Computed values

Within PBEsol on HSE06 geometries, P on Si's site next to a vacancy of Si in 3C-SiC in F-43m (3C polytype, charge -1, spin 1, about Cs symmetry, nucleus: C with 3 Si at 1.82 to 1.83 Å, with the most spin, mean of 2 alike) is found to have an isotropic ¹³C hyperfine coupling a of 52.9 MHz, an axial ¹³C hyperfine coupling b (A∥ = a + 2b) of 21.0 MHz and a net spin on the atom (in its Voronoi cell) of 0.492 electrons. Within DFT (LDA), polar orthorhombic (Pca21) Hf₀.₅Zr₀.₅O₂ with Ho on 18.8% of the cation sites and compensating vacancies on 4.69% of the O sites (stress-free, Hf₁₃Zr₁₃Ho₆O₆₁ SQS supercell, one configuration) (remark: the polar phase is strongly distorted; a more distorted form of the stress-free polar phase is lower) is found to have a mean static permittivity (at fixed strain) of 34.1, a static permittivity along the long axis a (at fixed strain) of 22.8, a static permittivity along b (at fixed strain) of 25.6 and a static permittivity along the polar axis c (at fixed strain) of 53.8.